First-principles data

isolated neutral Tc–Ru atom pair, b = 0 trajectory on the lowest electronic state found, as a function of relative translational energy / scalar-relativistic ωB97M-V (remark: not checked against measurements) / distance of closest approach (at 1000 eV): 0.683 Å / distance of closest approach (at 3000 eV): 0.4843 Å
solid Sn(dmae)2, molecular crystal, space group Aea2, 2 formula units per primitive cell / r²SCAN+rVV10//rev-vdW-DF2 (remark: the same calculation in rev-vdW-DF2 missed its lab check on differences between like compounds; melting and decomposition are ignored) / log10 of the vapor pressure in Pa (25 °C): -2.0 / log10 of the vapor pressure in Pa (50 °C): -0.7 / log10 of the vapor pressure in Pa (100 °C): 1.4 / log10 of the vapor pressure in Pa (150 °C): 3.0 / sublimation temperature at a vapor pressure of 1 Torr: 394 K
a free-standing (111) film of 5 cation layers cut from non-polar orthorhombic (Pbcn) HfO2, indexed on a 4.9 × 5.7 × 5.2 Å cell, with 1 HF taken up on each face per 48 Å² cell / r²SCAN+rVV10 (remark: not checked against measurements) / mean bond length of OH bound to 2 cations (at the surface): 2.14 Å / mean Bader charge of OH bound to 2 cations (at the surface): -0.66 e
organosilicate glass (SiCOH) with two methyl groups to three Si (modelled as Si27C18O45H54), one Ne atom, at one cell's lowest site, centred 2.25 Å from the nearest atom of the undisturbed glass, closest contact Ne to H 2.54 Å / PBE0-D3(BJ) on r²SCAN+rVV10 geometries (remark: not checked against measurements; the glass is a bond-switching model) / solution energy (from the free gas, negative if bound): -0.06 eV
hexagonal Bi₅TiLa₃ in P6₃/mcm, at the r2SCAN equilibrium geometry / r²SCAN + spin-orbit coupling + Boltzmann transport with a constant relaxation time (remark: the same calculation in r2SCAN missed its lab check on Hall coefficients for a constant mean free path; without dispersion, so weakly bound layers or chains may lie too far apart; the mean Hall coefficient's sign depends on the scattering that is assumed; so anisotropic that a polycrystal's value can lie far from the mean) / ordinary weak-field Hall coefficient at 295 K (negative if electron-like) (field along a): 4.65 ×10⁻¹⁰ m³/C / ordinary weak-field Hall coefficient at 295 K (negative if electron-like) (field along c): 22.0 ×10⁻¹⁰ m³/C / ordinary weak-field Hall coefficient at 295 K (negative if electron-like) (averaged over directions): 10.4 ×10⁻¹⁰ m³/C
low-density amorphous InGaZnO₄ (5.24 g/cm³), O atom (bonded to 2 In and 2 Zn; 3.37 Å from the defect) at interstitial H (charge +1; as a hydroxyl; nearest metals Zn at 2.5 Å, Zn at 2.6 Å, Zn at 2.6 Å, In at 2.7 Å and In at 3.2 Å) / HSE06 on r²SCAN geometries (remark: such values missed their lab check; a learned potential made the glass; includes a lasting rearrangement of the glass) / quadrupole coupling C_Q of ¹⁷O: -1.81 MHz
van der Waals heterostructure of monolayer PtSe₂ on polar monolayer Ga₂Se₃ (α-In₂Se₃ structure), cells: 1×1 on 1×1, polar layer: strained to match, dipole toward PtSe₂, fourfold side at the interface / rev-vdW-DF2 with spin-orbit coupling (remark: not checked against measurements) / conduction band offset (PtSe2's edge minus the polar layer's): -0.381 eV / conduction band edge of PtSe2 relative to the vacuum below the polar layer: -5.411 eV
monoclinic ZrO₂(-111), hydroxylated (4.5 bridging OH per nm²), reaction [C4H9S]* + Hf(NMe2)4 → NMe2* + [C4H9S]Hf(NMe2)3 (Hf(NMe2)4 = tetrakis(dimethylamido)hafnium) at a full inhibitor layer of butanethiol (bound by BuSH + OH* → C4H9S* + H2O; 3.0 per nm²), less one molecule per cell,, cell footprint 1.33 nm², gas pressure set to 10 Pa / transition-state theory on rev-vdW-DF2//r²SCAN+rVV10 (remark: not checked against measurements; no saddle was found; the adsorbed product is only the whole precursor, with a bridging ligand; the products lie above the transition state; with estimated vibrations) / log10 of the net rate per site in s⁻¹, ignoring competing reactions (150 °C): -4.9 / log10 of the net rate per site in s⁻¹, ignoring competing reactions (250 °C): -3.4 / log10 of the net rate per site in s⁻¹, ignoring competing reactions (350 °C): -2.3
the gas-phase reaction GaH3(PMe3) → GaH3 + PMe3 / CCSD(T)//PBE0-D3(BJ) / bond dissociation enthalpy at 298 K: 97.2 kJ/mol
CuAu-ordered AlGaAs₂, hydrogen atom occupying an arsenic lattice site (H_As), alloy with ordered site occupancies / DD-RSH-CAM / distance from the H atom to its nearest neighbour, Al (charge 0): 1.82 Å / displacement of the H atom from the lattice site (charge 0): 1.32 Å / distance from the H atom to its nearest neighbour, Al (charge -2): 1.63 Å / displacement of the H atom from the lattice site (charge -2): 1.25 Å
amorphous phase of In-Ga-Zn-O with 3:1:2 cation stoichiometry, O atom (neighbours Zn at 1.98 Å (which has 4 O), Zn at 2.08 Å (4 O), In at 2.14 Å (6 O), In at 2.16 Å (6 O)), defect-free, melt-quenched sample 6 / r²SCAN ΔSCF (remark: not checked against measurements; a learned potential made the glass) / core-level O 1s binding-energy shift (relative to its element's mean in the defect-free film): -0.08 eV
HCOOH adsorbed on the (0001) face of ruthenium with an existing adlayer of 1.9 EtCp/nm², surface cell area 1.59 nm² / optB88-vdW//rev-vdW-DF2 (remark: the same calculation in rev-vdW-DF2 missed its lab check on clean surfaces) / adsorption energy (negative if bound): -0.84 eV
adsorbed nickel cluster of 6 atoms on clean MgO(100), lowest-energy geometry found, no chemical reaction with the support / DFT-PBEsol (remark: the same calculation in r2SCAN+rVV10 missed its lab check) / binding energy per atom against isolated adatoms (positive if bound): 1.51 eV / energy to detach one atom as an isolated adatom: 1.76 eV / energy per atom relative to the bulk metal: 1.85 eV / binding energy per atom against free atoms (positive if bound): 3.61 eV / energy to split into adsorbed clusters of 4 and 2 atoms: 3.12 eV / energy to split into adsorbed clusters of 3 and 3 atoms: 2.91 eV
cubic rhodium aluminide (RhAl) in Pm-3m, B bound to the Al vacancy / RPBE on rescaled r²SCAN geometries (remark: not checked against measurements) / log10 of the vacancies per host atom needed to trap half of the B (100 °C): -34.3 / log10 of the vacancies per host atom needed to trap half of the B (400 °C): -19.6 / log10 of the vacancies per host atom needed to trap half of the B (800 °C): -12.8
gas-phase dipolar dissociation e⁻ + FeCl → Fe⁺ + Cl⁻ + e⁻ / r²SCAN-D4//ωB97X-D3(BJ) (remark: not checked against measurements; a ground state's spin is unsure) / thermochemical threshold energy at 0 K: 8.06 eV
amorphous ternary oxide containing indium and gallium in a mole ratio of 3 to 1, O atom (bonded to 2 In and 1 Ga; 3.83 Å from the defect) at an O vacancy holding one H (charge +1; as H on metal; the missing O was bonded to 3 In and 1 Ga; nearest metals Ga at 1.8 Å, In at 2.3 Å, In at 2.4 Å, In at 2.8 Å and In at 3.7 Å) / LAK on r²SCAN geometries (remark: such values missed their lab check; a learned potential made the glass) / quadrupole coupling C_Q of ¹⁷O: 4.88 MHz
amorphous phase of In-Ga-Zn-O with 4:1:1 cation stoichiometry, O atom (bonded to 4 In at 2.08 to 2.31 Å), defect-free, melt-quenched sample 2 / HSE06 on r²SCAN geometries (remark: such values missed their lab check; a learned potential made the glass) / quadrupole coupling C_Q of ¹⁷O: -1.85 MHz
clean Si(001)-2×1, reaction SiHCl3(g) → SiCl3* + H* (dissociative adsorption; SiCl3 goes to the Ge atom and H to the Si atom) at neighbouring atoms of two dimers in one row (bare Si and bare Ge), 2.36 nm² cell / r²SCAN+rVV10 (remark: not checked against measurements; the path was followed in a higher electronic state) / reaction energy (from the separated reactants to the product): -2.05 eV
loss of Cl⁻ from TiFCl on gas-phase electron attachment to leave neutral TiF / CCSD(T)//ωB97X-D3(BJ) (remark: not checked against measurements) / thermochemical threshold energy at 0 K: 1.56 eV
hydroxylated α-cristobalite SiO₂(101) (single silanols, 4.9 OH/nm²), band of the torsion of OH bonded to Si (mixed with the bend of HfH bonded to five C, N and O; the lower in wavenumber of 2 such; one mode per cell) at the reacting site after the step O-Hf(C5H5)(NMe2)2* → O-HfH(C5H5)(NMe2)* + MeN=CH2 (earlier: HfCp(NMe2)3 binds at O-H and loses NMe2 as HNMe2), cell area 1.6 nm² / DFT-PBEsol (remark: not checked against measurements; the product may have lower forms; less sure, as it couples to atoms that were held) / infrared intensity (per cell, field normal to the surface): 16 km/mol
substitutional F at the O site in a-InGaZnO with In:Ga:Zn = 10:1:1 / HISS (remark: a learned potential made the glass; not checked against measurements) / standard deviation over sites of the reaction energy of filling the O vacancy (from ½F2, charge +2 when empty and +1 when filled, Fermi level at the conduction band minimum): 0.39 eV
β-nickel monoaluminide, copper atom occupying a nickel lattice site (Cu_Ni) / DFT-PBEsol (remark: not checked against measurements) / change in formation energy at a hydrostatic volume change of -1.5%: 32 meV / change in formation energy at a hydrostatic volume change of +1.5%: -32 meV / change in formation energy at -2% biaxial strain in the (001) plane: 31 meV / change in formation energy at +2% biaxial strain in the (001) plane: -28 meV / change in formation energy at -1% strain under uniaxial stress along [100]: 4 meV / change in formation energy at +1% strain under uniaxial stress along [100]: -5 meV
an adatom of Cr on free-standing monolayer 2H-MoSe2 / hybrid DFT (HSE06) / most stable charge with Fermi level in mid gap: 1 e / highest stable charge: 1 e / lowest stable charge: 0.00 e
clean Si(001)-2x1, reaction SiH2Cl2(g) → SiHCl2* + H* (dissociative adsorption) at facing atoms of two dimer rows (bare Si and bare Si), 2.36 nm² surface cell / transition-state theory on HSE06-D3(BJ)//r²SCAN+rVV10 (remark: r2SCAN+rVV10 missed its lab check on barriers; a state with two lone dangling bonds may have a lower, spin-polarized form) / log10 of the rate of crossing the barrier in s⁻¹ (from the gas at 1 Torr, per free site, 600 °C): 4.0 / log10 of the rate of crossing the barrier in s⁻¹ (from the gas at 1 Torr, per free site, 800 °C): 3.5 / log10 of the rate of crossing the barrier in s⁻¹ (from the gas at 1 Torr, per free site, 1000 °C): 3.2 / log10 of the rate constant of crossing the barrier in s⁻¹ (from the adsorbed state, 400 °C): 11.7 / log10 of the rate constant of crossing the barrier in s⁻¹ (from the adsorbed state, 600 °C): 11.8 / log10 of the rate constant of crossing the barrier in s⁻¹ (from the adsorbed state, 800 °C): 11.8
α-silicon nitride, boron interstitial (Bᵢ), chemical potentials referenced to the elemental phases / r²SCAN with HSE06 band edges (remark: a lower state may be missing; the guest may have taken a host atom's site; not checked against measurements) / formation energy with Fermi level in mid gap: 5.37 eV / most stable charge with Fermi level in mid gap: 1 e
gaseous AsCl2(NHMe), name: dichloro(methylamino)arsine / ωB97M-V//ωB97X-D3(BJ) / N 2p share of the orbital emptied by vertical ionization: 70 % / Cl 3p share of the orbital emptied by vertical ionization: 12 % / H 1s share of the orbital emptied by vertical ionization: 9 % / root-mean-square radius of the orbital emptied by vertical ionization: 1.6 Å
gaseous In(dmae), name: (2-dimethylaminoethoxo)indium / binary-encounter-Bethe (BEB) theory on Hartree-Fock orbitals with an ωB97M-V threshold (remark: not checked against measurements) / total electron-impact ionization cross section at 8 eV: 0.0494 Å² / total electron-impact ionization cross section at 10 eV: 0.626 Å² / total electron-impact ionization cross section at 12 eV: 1.42 Å² / total electron-impact ionization cross section at 15 eV: 2.90 Å² / total electron-impact ionization cross section at 20 eV: 6.26 Å² / total electron-impact ionization cross section at 30 eV: 11.6 Å²
the reaction N2H4* → 2 NH2* on Mo(110) precovered with 10.7 F per nm², 1.12 nm² cell / harmonic transition-state theory on optB88-vdW//rev-vdW-DF2 (remark: the same calculation in rev-vdW-DF2 missed its lab check on clean surfaces' barriers; the layer has a lower arrangement that the search missed) / log10 of the forward rate constant in s⁻¹ (200 °C): 7.2 / log10 of the forward rate constant in s⁻¹ (300 °C): 8.3 / log10 of the forward rate constant in s⁻¹ (400 °C): 9.1 / log10 of the backward rate constant in s⁻¹ (300 °C, per site at unit coverages): -11.0
an adlayer of CH3C on Ni/Si-terminated NiSi(010) (axes b < a < c), 1.16 nm² cell / rev-vdW-DF2 (remark: not checked against measurements; the surface itself rearranges) / mean formation energy per adsorbate (5.2 per nm², against CH4(g) and H2(g)): 1.71 eV / mean formation energy per adsorbate (6.9 per nm², against CH4(g) and H2(g)): 1.89 eV / mean formation energy per adsorbate (7.8 per nm², against CH4(g) and H2(g)): 1.99 eV / mean formation energy per adsorbate (8.7 per nm², against CH4(g) and H2(g)): 2.10 eV / mean formation energy per adsorbate (11.3 per nm², against CH4(g) and H2(g)): 2.66 eV
R3m-phase InGaZnO₄ doped on the In site at B/(B + In) = 25 at.% (3.1×10²¹ B atoms/cm³), Ga/Zn layer-ordered crystal, periodic neutral dopants on Cs sites, pristine r2SCAN cell, no SOC / TASK on r²SCAN geometries (remark: not checked against measurements; the host is distorted throughout the cell) / number of free carriers per dopant in the host's bands: 0.00
germanium dangling bond with two Si back-bonds and one Ge back-bond near the SiO₂/Si₀.₂₅Ge₀.₇₅(001) interface, Si₀.₂₅Ge₀.₇₅ relaxed, 1.4 Å into the Si0.25Ge0.75 from interface 1, total charge 0, reaction: Ge• + H2 → Ge-H + H / RPBE (remark: one path at one site in one model; the released atom ends up bonded, not free; the same calculation in HSE06 missed its lab check) / forward barrier: 1.49 eV
Si dangling bond back-bonded to three O atoms near the interface of SiO₂ on Si₀.₇₅Ge₀.₂₅(110) strained to Si, 4.3 Å into the amorphous SiO2 from interface 2, total charge 0, reaction: Si• + H2 → Si-H + H / hybrid DFT (HSE06) (remark: one path at one site in one model; the reactants have a lower arrangement; this method missed its lab check) / energy of the initial state relative to the neutral dangling bond alone and H2 in the gas: 0.38 eV